Within r²SCAN, Ta in Al at 600 K is found to have a misfit volume ΔV of 1.89 Å³.

Within r²SCAN, Mo solute in Al at 900 K is found to have a misfit volume ΔV of -2.62 Å³.